| Formula | Symmetry | Case | Method | Remark | Result |
|---|---|---|---|---|---|
| zinc-blende AlAs | No. 216 | Hᵢ, total magnetic moment 0 μB for q = +1 and 1 μB for q = 0 | HSE06 hybrid DFT | one charge is never the lowest (negative U); one vibration describes it poorly; from an extrapolated curve; such barriers missed their lab check, and real ones can be far lower | classical electron capture barrier at charge +1 from the configuration coordinate diagram 0.12 eV; Marcus electron-capture barrier, q = +1 0.13 eV; activation barrier for capture of a hole at charge 0, Marcus model 0.02 eV |
| solid SnF₄ | I4/mmm | etch reaction SnF4(s) + 4 CH3SH(g) → Sn(SCH3)4(g) + 4 HF(g) | rev-vdW-DF2//r2SCAN+rVV10 | only r2SCAN+rVV10 has a lab check's verdict | ΔE_rxn per atom removed (overall reaction) 0.74 eV |
| fluorinated (-111) surface of monoclinic ZrO₂ with 18.0 F atoms per nm² | - | reaction Zr* + N2H4(g) → Zr(N2H4)* at a top Zr atom (originally bonded to 6 F; already out on the surface, 6.4 Å from its lattice site), 1.33 nm² supercell with the surface rebuilt | rev-vdW-DF2//r2SCAN+rVV10 | not checked against measurements; a state may be metastable; includes a rearrangement of the surface; the surface has many rebuilt forms, and lower ones may exist; the surface is metastable, as it has a lower form | reaction energy of the ligand uptake step -1.12 eV |
| dissociation step O₂(a) → 2 O(a) over Ru(0001) with an adlayer of 2.9 PF₃ per nm² | - | periodic surface cell of 1.02 square nanometres | harmonic transition-state theory on r2SCAN+rVV10//rev-vdW-DF2 | the same calculation in rev-vdW-DF2 missed its lab check on clean surfaces' barriers; the saddle is mainly another motion than the bond's breaking | log10 of the reverse reaction rate per site in s⁻¹ at unit coverages and 300 °C -24.0 |
| pristine bixbyite Y₂O₃(111) surface | - | reaction Y* + 3 HCl(g) + PEt3(g) → Y vacancy holding 3 H + YCl3(PEt3)(g) at a top Y atom (originally bonded to 5 O), in-plane supercell area: 1.94 nm2 | RPBE//r2SCAN+rVV10 | not checked against measurements | ΔE_rxn per atom removed (overall reaction) -1.81 eV |
| polar orthorhombic (Pca21) ZrO2 with Ce on 6.25% of the cation sites | - | clamped to the polar phase's (001) plane at +3% biaxial strain, in its own lowest orientation, one quasi-random Zr30Ce2O64 cell | r2SCAN meta-GGA | not checked against measurements | energy referenced to the polar Pca21 film -19.5 meV per formula unit |
| bare rutile TiO₂(110) | - | ordered monolayer of the thiol C11H24OS (R-SH → RS* + H*, R = 11-hydroxyundecyl, H* on a surface anion), molecular coverage 3.49 nm⁻², 2 per periodic cell | rev-vdW-DF2 | this kind of calculation missed its lab check; sensitive to the slab's thickness; such tilts were far too large; protons moved, so the layer isn't quite the equation's product | average chain tilt angle with respect to the surface normal 56 deg |
| perovskite BaZrO₃ with 1 Zr replaced by Sc and 1 O by F in a supercell of 8 formula units | - | lowest in energy of the configurations tested, no applied stress, space group Pm, referred to pseudocubic axes a ≤ b ≤ c | r2SCAN+rVV10 | not checked against measurements; the cell is polar, so this may be a frozen ferroelectric's response; its symmetry isn't settled; includes local shifts around the defects | ionic polarization calculated from formal charges 1.9 μC/cm² |
| pristine Cu(100) after an uptake of 7.9 Cl atoms nm⁻² | - | recoil ejection of Cu from the surface, Cu given momentum along the outward surface normal, 8 Cu-Cu and 2 Cu-Cl bonds to the rest of the surface, Δz = 1.66 Å below the highest atom, 1.01 nm² cell, 0 K | r2SCAN molecular dynamics | this method missed its lab check on differences between elements' cohesive energies; the fragment may still share charge with the slab where its flight was stopped; it passes close to another atom | critical recoil energy for the Cu to be ejected as CuCl₂ 6.17 eV |
| BSG (Si₃₀B₈O₇₂, B:Si = 4:15) | - | reaction Si-O + NH3 → Si-NH2 + H-O of one molecule with one Si-O bond, local geometry of one 1.62 Å bond selected for an energetically low transition state: target Si linked to 4 O, outgoing O to 1 B and 1 Si at 126° relative to the reacting bond | rev-vdW-DF2 on r2SCAN+rVV10 geometries | barely checked against measurements; the glass is a bond-switching model; probably about 0.2 eV too low, to judge by coupled cluster on molecules; the highest of 2 saddles; a higher saddle may lie on the way | energy of the activated complex relative to the free gas and the bare glass 0.68 eV; Ea (from the molecule's lowest state next to the bond) 0.83 eV |
| non-crystalline HfSiO₄ | - | reaction Hf-O + CH3OH → Hf-OCH3 + H-O of one molecule with one Hf-O bond, local geometry of one 1.98 Å bond selected for an energetically low transition state: target Hf linked to 6 O, outgoing O to 1 Si and 1 Hf at 142° relative to the reacting bond | PBE0-D3(BJ) on r2SCAN+rVV10 geometries | a learned potential made the glass | calculated supercell bandgap at the Γ point prior to insertion of the molecule 6.72 eV; calculated supercell band gap at Γ with the unreacted molecule nearby 6.79 eV |
| elementary step Mo((CH₃)₃CN)2(N(CH₃)₂)2(ads) → Mo((CH₃)₃CN)2(CH₃NCH₂)(N(CH₃)₂)(ads) + H(ads) on CN-precovered Mo(110) (4.6 CN nm⁻²) | - | periodic surface cell of 1.75 square nanometres | harmonic transition-state theory on optB88-vdW//rev-vdW-DF2 | the same calculation in rev-vdW-DF2 missed its lab check on clean surfaces' barriers; the layer rearranges into a higher form than its reference, and a lower one may exist; the surface itself rearranges | log10 of the reverse reaction rate per site in s⁻¹ at unit coverages and 300 °C 2.9 |
| aqueous-phase oxidation of SiH₂(OH)-GeH₃ at its Si-Ge bond by a peracetic acid/HF mixture (SiGe cluster model) | - | stepwise oxidation mechanism, with 3 additional explicit waters, etchant as a preformed complex at 1 M | r2SCAN-D4/SMD//B3LYP-D4 | this method missed its lab check; ωB97M-V's barriers for Ge and SiGe are far above those from measured etch rates | ΔG‡ at 25 °C (maximum rise in G from the reactants or any prior minimum) 64.5 kJ mol⁻¹; per-bond log10 TST rate (rate in s⁻¹) for 1 M preassociated etchant at T = 25 °C 1.5 |
| orthorhombic Si₂CN₄ | No. 41 | Mg_C | HSE06 hybrid DFT | the host's gap may be too narrow | triple donor level (3+/2+) above Ev 1.62 eV; triple donor level (3+/2+) below Ec 4.17 eV; double donor level (2+/1+) above Ev 2.42 eV; double donor level (2+/1+) below Ec 3.37 eV; double acceptor level (1-/2-) above Ev 3.35 eV; double acceptor level (1-/2-) below Ec 2.43 eV |
| Si–N bond cleavage by aqueous OH⁻ in the silicon nitride cluster model Si(OH)₃-NHSiH₃ | - | 1 additional explicit water molecule(s), etchant 1 mol/L, associative pathway | ωB97M-V/SMD//B3LYP-D4 | this method missed its lab check; with so few waters the barrier may be far off; ωB97M-V's Si-N barriers are far below those from measured etch rates | ΔG‡ at 25 °C (maximum rise in G from the reactants or any prior minimum) 51.4 kJ mol⁻¹; log10(k_Eyring/s⁻¹) per bond at 25 °C with 1 mol/L etchant 3.8; log_10 of the second-order transition-state theory rate constant per bond in M⁻¹ s⁻¹ (25 °C, dilute limit) 8.1 |
| non-crystalline In-Zn oxide of metal composition In:Zn = 1:2 | - | In atom (bonded to 6 O; 3.94 Å from the defect) at interstitial H (charge -1; as a hydroxyl; nearest metals Zn at 2.4 Å, Zn at 2.4 Å, In at 2.6 Å, In at 2.7 Å and Zn at 2.7 Å) | r2SCAN meta-GGA | such values missed their lab check, which had only other elements; a learned potential made the glass; it may ionize in a larger cell; metals trap two of the electrons, and in HSE06 such forms are almost never as stable as charge +1; includes a lasting rearrangement of the glass | C_Q(¹¹⁵In) 167 MHz; EFG tensor asymmetry 0.30 |
| OH-bearing amorphous InGaZnO₄, rearranged | - | recoil ejection of H from the surface, PKA: outermost H with 1 H–O bond to the surface, direction: outward normal, cell: 1.16 nm², temperature: 0 K | r2SCAN meta-GGA | a learned potential made the glass; on a coarse k-mesh that may miss the band edges | calculated initial band gap of the slab (before the kick) 1.93 eV |
| near-interface H-decorated B_C defect in the polar-face SiO₂/4H-SiC stack | - | at a depth of 1.3 Å in 4H-SiC, measured from interface 1 between its Si face (0001) and SiO₂ | HSE06 hybrid DFT | one site in one model; its depth differs with its charge; this method missed its lab check | isotropic 11B hyperfine splitting constant of the atom bearing the most spin density, in the +1 charge state 7.8 MHz |
| reaction Al(dmap)(CH3)* → Al(dmap)* + CH3* on Al-terminated Ni2Al3(10-11) | - | dmap: 1-dimethylamino-2-propoxide | harmonic transition-state theory on r2SCAN+rVV10//rev-vdW-DF2 | the same calculation in rev-vdW-DF2 missed its lab check on barriers | base-10 logarithm of the forward reaction rate constant in s⁻¹ at 200 °C 5.4; base-10 logarithm of the forward reaction rate constant in s⁻¹ at 300 °C 6.6; base-10 logarithm of the forward reaction rate constant in s⁻¹ at 400 °C 7.5; log10 of the reverse reaction rate per site in s⁻¹ at unit coverages and 300 °C 5.8 |
| monoclinic Ga₂O₃ | - | (Hᵢ + Be_Ga) complex, charge +1, spin 1/2, on the Ga site with 4 O at a mean 1.84 Å, about C1 symmetry, nucleus: Ga with 6 O at 1.91 to 2.11 Å, 2.11 Å from the atom with the most spin | r2SCAN on HSE06 geometries | the isotropic part lacks core polarization; in a test radical the isotropic part was over 25% off the all-electron value | gallium-69 contact hyperfine constant -36.1 MHz; anisotropic part (A∥ − a_iso)/2 of the ⁶⁹Ga hyperfine interaction -0.65 MHz |
| non-crystalline Ga-Zn oxide of metal composition Ga:Zn = 1:1 | - | Ga atom (bonded to 5 O; 3.69 Å from the defect) at interstitial H (charge -1; as H on metal; nearest metals Zn at 1.7 Å, Zn at 1.7 Å, Ga at 3.1 Å, Ga at 3.2 Å and Ga at 3.4 Å) | LAK on r2SCAN geometries | such values missed their lab check; a learned potential made the glass; usually not the lowest form at this charge | C_Q (e²qQ/h) of ⁷¹Ga -19.4 MHz |
| low quartz (SiO₂) | - | (Liᵢ + Ge_Si) complex, charge 0, spin 1/2, about C1 symmetry, nucleus: Si with 4 O at 1.61 to 1.63 Å, 3.3 Å from the atom with the most spin | PBEsol on HSE06 geometries | this charge is never the stable one; the isotropic part lacks core polarization | isotropic part of the ²⁹Si hyperfine tensor -14.2 MHz; anisotropic ²⁹Si hyperfine constant b (A∥ = a + 2b) -0.71 MHz |
| aqueous conversion of [Cu(NH3)3(H2O)3]³⁺ (octahedral, singlet) to [Cu(NH3)3(H2O)3]³⁺ (octahedral, triplet) | - | - | r2SCAN-D4/SMD//B3LYP-D4 with no outer waters | not checked against measurements | standard Gibbs energy change (ΔG°, 25 °C) -5.4 kJ mol⁻¹ |
| amorphous In-Ga-Zn-O (In:Ga:Zn = 2:1:3) | - | Zn atom (bonded to 4 O; 3.80 Å from the defect) at two interstitial H from a split H2 (charge 0; as one H on metal and a hydroxyl; the metals nearest to either H are Zn at 1.7 Å, Zn at 1.8 Å, Zn at 2.2 Å, In at 2.6 Å and In at 2.8 Å) | r2SCAN meta-GGA | not checked against measurements; a learned potential made the glass; with the core hole its sign may differ | initial-state contribution to the Zn 1s binding energy shift from the average over Zn atoms in the defect-free film 0.10 eV; Zn 1s binding energy shift in the initial-state approximation, relative to the same atom without the defect -0.01 eV |